HSE06 on r2SCAN geometries run on Ga-Zn-O in the amorphous phase (Ga:Zn at. ratio 1:2), Zn atom (bonded to 4 O at 1.97 to 2.06 Å), undefected host, quenched structure no. 2 (remark: such values missed their lab check; a learned potential made the glass) finished: QCC C_Q for Zn-67 = 17.1 MHz
LAK on r2SCAN geometries run on amorphous In-Ga-Zn oxide (In:Ga:Zn = 2:1:2), Zn atom (bonded to 4 O; 2.38 Å from the defect) at interstitial H (charge +1; as a hydroxyl; nearest metals Zn at 2.4 Å, Zn at 2.5 Å, In at 2.8 Å, Ga at 3.0 Å and In at 3.1 Å) (remark: such values missed their lab check; a learned potential made the glass) finished: QCC C_Q for Zn-67 = -20.1 MHz
r2SCAN meta-GGA run on low-density a-InGaZnO4 model with ρ = 4.75 g·cm⁻³, Zn atom (bonded to 4 O and 1 H; to 5 O without the defect; 2.08 Å from the defect) at an O vacancy holding one H (charge -1; as H on metal; the missing O was bonded to 2 In, 1 Ga and 1 Zn; nearest metals Zn at 2.1 Å, Ga at 2.2 Å, In at 2.6 Å, Ga at 3.2 Å and In at 3.2 Å) (remark: such values missed their lab check; a learned potential made the glass; it may ionize in a larger cell; metals trap two of the electrons, and in HSE06 such forms are almost never as stable as charge +1; includes a lasting rearrangement of the glass) finished: QCC C_Q for Zn-67 = 17.4 MHz, EFG asymmetry parameter η = 0.66
LAK on r2SCAN geometries run on Ga-Zn-O in the amorphous phase (Ga:Zn at. ratio 1:1), Zn atom (bonded to 4 O; 3.98 Å from the defect) at interstitial H (charge -1; as H on metal; nearest metals Zn at 1.7 Å, Zn at 1.9 Å, Ga at 2.4 Å, Ga at 3.2 Å and Zn at 3.3 Å) (remark: such values missed their lab check; a learned potential made the glass; usually not the lowest form at this charge) finished: QCC C_Q for Zn-67 = 5.4 MHz
HSE06 on r2SCAN geometries run on non-crystalline In–Ga–Zn oxide with [In]:[Ga]:[Zn] = 1:3:2, Zn atom (bonded to 4 O; 2.54 Å from the defect) at interstitial H (charge -1; as a hydroxyl; nearest metals Ga at 2.4 Å, Zn at 2.5 Å, Zn at 2.5 Å, Zn at 2.7 Å and Ga at 2.7 Å) (remark: such values missed their lab check; a learned potential made the glass; metals trap two of the electrons, and in HSE06 such forms are almost never as stable as charge +1; includes a lasting rearrangement of the glass) finished: QCC C_Q for Zn-67 = 24.1 MHz
HSE06 on r2SCAN geometries run on non-crystalline In–Ga–Zn oxide with [In]:[Ga]:[Zn] = 5:1:3, Zn atom (bonded to 4 O; 3.75 Å from the defect) at an O vacancy holding one H (charge +1; as H on metal; the missing O was bonded to 2 In and 1 Zn; nearest metals In at 2.1 Å, In at 2.1 Å, Zn at 2.2 Å, In at 3.2 Å and Zn at 3.2 Å) (remark: such values missed their lab check; a learned potential made the glass; the sign means little, as η is near 1) finished: QCC C_Q for Zn-67 = 15.7 MHz
r2SCAN meta-GGA run on In-Zn-O in the amorphous phase (In:Zn at. ratio 1:5), Zn atom (bonded to 5 O at 1.95 to 2.38 Å), undefected host, quenched structure no. 1 (remark: such values missed their lab check; a learned potential made the glass) finished: QCC C_Q for Zn-67 = 23.0 MHz, EFG asymmetry parameter η = 0.84
LAK on r2SCAN geometries run on Ga-Zn-O in the amorphous phase (Ga:Zn at. ratio 1:5), Zn atom (bonded to 4 O at 1.95 to 2.06 Å), undefected host, quenched structure no. 1 (remark: such values missed their lab check; a learned potential made the glass) finished: QCC C_Q for Zn-67 = 15.9 MHz
r2SCAN meta-GGA run on non-crystalline In–Ga–Zn oxide with [In]:[Ga]:[Zn] = 5:1:6, Zn atom (bonded to 4 O; 3.14 Å from the defect) at an O vacancy holding two H (charge 0; as two H on metals; the missing O was bonded to 2 In and 1 Ga; nearest metals Ga at 1.8 Å, In at 2.1 Å, Zn at 3.0 Å, In at 3.2 Å and Zn at 3.4 Å) (remark: such values missed their lab check; a learned potential made the glass; includes a lasting rearrangement of the glass) finished: QCC C_Q for Zn-67 = 18.5 MHz, EFG asymmetry parameter η = 0.75
r2SCAN meta-GGA run on non-crystalline In–Ga–Zn oxide with [In]:[Ga]:[Zn] = 1:2:1, Zn atom (bonded to 4 O; 2.47 Å from the defect) at interstitial H (charge -1; as a hydroxyl; nearest metals Ga at 2.4 Å, Zn at 2.5 Å, Zn at 2.5 Å, In at 2.6 Å and Ga at 2.8 Å) (remark: such values missed their lab check; a learned potential made the glass; metals trap two of the electrons, and in HSE06 such forms are almost never as stable as charge +1) finished: QCC C_Q for Zn-67 = -20.0 MHz, EFG asymmetry parameter η = 0.22
HSE06 on r2SCAN geometries run on amorphous In-Ga-Zn oxide (In:Ga:Zn = 3:2:1), Zn atom (bonded to 5 O; to 4 O without the defect; 3.99 Å from the defect) at an O vacancy holding one H (charge -1; as H on metal; the missing O was bonded to 2 In, 1 Ga and 1 Zn; nearest metals Ga at 2.1 Å, In at 2.1 Å, Zn at 2.4 Å, In at 2.5 Å and In at 3.6 Å) (remark: such values missed their lab check; a learned potential made the glass; metals trap two of the electrons, and in HSE06 such forms are almost never as stable as charge +1; includes a lasting rearrangement of the glass) finished: QCC C_Q for Zn-67 = -33.4 MHz
r2SCAN meta-GGA run on non-crystalline In–Ga–Zn oxide with [In]:[Ga]:[Zn] = 1:1:2, Zn atom (bonded to 4 O; 2.58 Å from the defect) at interstitial H (charge -1; as a hydroxyl; nearest metals Zn at 2.4 Å, Zn at 2.5 Å, Zn at 2.6 Å, In at 2.8 Å and Zn at 3.1 Å) (remark: such values missed their lab check; a learned potential made the glass; it may ionize in a larger cell; metals trap two of the electrons, and in HSE06 such forms are almost never as stable as charge +1) finished: QCC C_Q for Zn-67 = -27.3 MHz, EFG asymmetry parameter η = 0.13
r2SCAN meta-GGA run on amorphous In-Zn oxide (In:Zn = 1:1), Zn atom (bonded to 4 O; 3.90 Å from the defect) at an O vacancy (charge +2; the missing O was bonded to 3 In; nearest metals In at 1.9 Å, In at 2.1 Å, In at 2.6 Å, Zn at 2.9 Å and Zn at 3.3 Å) (remark: such values missed their lab check; a learned potential made the glass) finished: QCC C_Q for Zn-67 = 10.0 MHz, EFG asymmetry parameter η = 0.87
r2SCAN meta-GGA run on amorphous In-Ga-Zn oxide (In:Ga:Zn = 1:3:6), Zn atom (bonded to 4 O; 3.75 Å from the defect) at an O vacancy (charge 0; the missing O was bonded to 1 In and 2 Zn; nearest metals Zn at 1.6 Å, Zn at 1.7 Å, In at 1.9 Å, Zn at 3.0 Å and Zn at 3.0 Å) (remark: such values missed their lab check; a learned potential made the glass; the sign means little, as η is near 1) finished: QCC C_Q for Zn-67 = -13.8 MHz, EFG asymmetry parameter η = 0.97
HSE06 on r2SCAN geometries run on non-crystalline In–Ga–Zn oxide with [In]:[Ga]:[Zn] = 4:2:3, Zn atom (bonded to 4 O; 2.60 Å from the defect) at an O vacancy (charge 0; the missing O was bonded to 2 In and 2 Zn; nearest metals In at 2.1 Å, Zn at 2.1 Å, Zn at 2.6 Å, In at 3.2 Å and In at 3.5 Å) (remark: such values missed their lab check; a learned potential made the glass; it may ionize in a larger cell; includes a lasting rearrangement of the glass) finished: QCC C_Q for Zn-67 = 30.4 MHz
r2SCAN with semicore states run on non-crystalline In–Ga–Zn oxide with [In]:[Ga]:[Zn] = 2:1:1, Zn atom (bonded to 5 O at 2.01 to 2.34 Å), undefected host, quenched structure no. 4 (remark: such values missed their lab check; a learned potential made the glass) finished: QCC C_Q for Zn-67 = 4.3 MHz
r2SCAN with semicore states run on Ga-Zn-O in the amorphous phase (Ga:Zn at. ratio 5:1), Zn atom (bonded to 4 O at 1.88 to 2.11 Å), undefected host, quenched structure no. 2 (remark: such values missed their lab check; a learned potential made the glass) finished: QCC C_Q for Zn-67 = 41.8 MHz
LAK on r2SCAN geometries run on non-crystalline In–Ga–Zn oxide with [In]:[Ga]:[Zn] = 2:1:3, Zn atom (neighbours O at 1.93, 2.09 and 2.12 Å; H at 1.62 Å; nearest metal Zn at 2.94 Å; 1.62 Å from the defect) at an O vacancy holding two H (charge 0; as two H on metals; the missing O was bonded to 1 In, 1 Ga and 2 Zn; nearest metals Ga at 1.9 Å, Zn at 2.1 Å, Zn at 2.1 Å, In at 2.4 Å and Zn at 3.3 Å) (remark: such values missed their lab check; a learned potential made the glass) finished: QCC C_Q for Zn-67 = -27.6 MHz, EFG asymmetry parameter η = 0.26
r2SCAN meta-GGA run on amorphous In-Zn oxide (In:Zn = 1:3), Zn atom (bonded to 4 O; 3.00 Å from the defect) at an O vacancy holding one H (charge -1; as H on metal; the missing O was bonded to 3 In and 1 Zn; nearest metals In at 1.7 Å, Zn at 2.0 Å, Zn at 2.2 Å, Zn at 2.7 Å and Zn at 3.0 Å) (remark: such values missed their lab check; a learned potential made the glass; it may ionize in a larger cell; metals trap two of the electrons, and in HSE06 such forms are almost never as stable as charge +1) finished: QCC C_Q for Zn-67 = -20.4 MHz, EFG asymmetry parameter η = 0.69
HSE06 on r2SCAN geometries run on amorphous In-Zn oxide (In:Zn = 5:1), Zn atom (bonded to 5 O; 3.89 Å from the defect) at interstitial H (charge -1; as H on metal; nearest metals In at 1.9 Å, In at 2.0 Å, In at 2.7 Å, In at 2.9 Å and In at 3.4 Å) (remark: such values missed their lab check; a learned potential made the glass; usually not the lowest form at this charge; includes a lasting rearrangement of the glass) finished: QCC C_Q for Zn-67 = -15.7 MHz
LAK on r2SCAN geometries run on non-crystalline In–Ga–Zn oxide with [In]:[Ga]:[Zn] = 3:1:2, Zn atom (bonded to 4 O; to 5 O without the defect; 2.20 Å from the defect) at an O vacancy (charge +2; the missing O was bonded to 1 In and 3 Zn; nearest metals Zn at 2.2 Å, In at 2.3 Å, Zn at 2.5 Å, Zn at 2.5 Å and Zn at 3.4 Å) (remark: such values missed their lab check; a learned potential made the glass) finished: QCC C_Q for Zn-67 = 25.9 MHz
LAK on r2SCAN geometries run on non-crystalline In–Ga–Zn oxide with [In]:[Ga]:[Zn] = 2:2:1, Zn atom (bonded to 4 O; 3.10 Å from the defect) at interstitial H (charge +1; as a hydroxyl; nearest metals In at 2.3 Å, In at 2.6 Å, In at 2.7 Å, In at 2.7 Å and Ga at 3.0 Å) (remark: such values missed their lab check; a learned potential made the glass; includes a lasting rearrangement of the glass) finished: QCC C_Q for Zn-67 = 20.1 MHz
HSE06 on r2SCAN geometries run on non-crystalline In–Ga–Zn oxide with [In]:[Ga]:[Zn] = 1:1:4, Zn atom (bonded to 4 O; 3.68 Å from the defect) at interstitial H (charge -1; as H on metal; nearest metals Zn at 1.7 Å, In at 1.8 Å, Zn at 2.6 Å, Ga at 3.2 Å and Zn at 3.2 Å) (remark: such values missed their lab check; a learned potential made the glass; usually not the lowest form at this charge) finished: QCC C_Q for Zn-67 = 12.7 MHz